Zr3RuAl3Si2 (P-62m, hexagonal) was studied in r²SCAN, where its free-carrier plasma frequency equals 2.85 eV, its square root of the mean-square Fermi velocity equals 3.19 ×10⁵ m/s, its figure of merit ρ0λ equals 22.8 ×10⁻¹⁶ Ω m², its minimum plasma frequency equals 2.76 eV, its maximum Drude plasma frequency equals 3.02 eV and its product of bulk resistivity and mean free path (ρ0λ) along the optimal axis equals 16.0 ×10⁻¹⁶ Ω m².

Within r²SCAN, Sr2Mg3Ga (R-3m, rhombohedral) is found to have a DOS at the Fermi level of 0.64 per eV per atom.

Within r²SCAN, ScNiZn4 (Pmma, orthorhombic) is found to have an unscreened Drude plasma frequency ħω_p of 4.34 eV, a minimum unscreened plasma energy over polarizations of 3.21 eV, a lowest bulk plasmon energy of 13.33 eV, a localised surface plasmon Q factor (−ε1/ε2) for 633 nm light of 0.27, a solar absorptance αs (opaque) of 36 % and a VLT (10 nm film) of 25 %.

La3Cr2CmV2O12 (Pmm2, orthorhombic) was studied in r2SCAN+U, where its absolute local spin moment on Cr including SOC equals 2.34 Bohr magnetons, its Cm spin moment magnitude (with SOC) equals 6.35 Bohr magnetons and its absolute local spin moment on V including SOC equals 1.43 Bohr magnetons.